Computed values

| formula | symmetry | system | method | remark | EA [eV] | experimental value |
|---|---|---|---|---|---|---|
| anti-CdCl2-type Cs2O | R-3m | (11-20) surface, 18.6 Å film | HSE06@PBE | - | 1.2 | Cs2O (R-3m): electron affinity 0.6 eV |
| (11-20) ordered In0.8Al0.2As surface | #160 | 4.3-Å-thick slab | DFT-PBE | - | 3.6 | - |
| CrI2 | Cmc21 | sheet, 4 layers | r2SCAN+rVV10 | doubtful | 4.5 | - |
| CsI | - | (110)-cut slab, t ≈ 10 Å, outermost Cs atoms replaced with K | DFT-PBEsol | - | 2.3 | - |
| (100) ordered CdSe0.8Te0.2 surface | #119 | 6.7-Å-thick slab | revPBE | - | 3.9 | - |
| CdZnTe2 | P3m1 | (11-20) surface, 4.5 Å film | DFT-PBE | - | 3.2 | - |
| (100) HfSnO4 surface | #65 | 10.1-Å-thick slab | DFT-PBE | - | 6.1 | - |
| InGaO3 | R-3 | (0001) surface, 19.1 Å film | HSE06@PBE | - | 4.4 | - |